Computed values

Formula  Space group  System  Functional  Theoretical bandgap energy [eV]
(110) Sr2Ir surface  Fm-3m, #225  12.6 Å slab  rev-vdW-DF2  0.00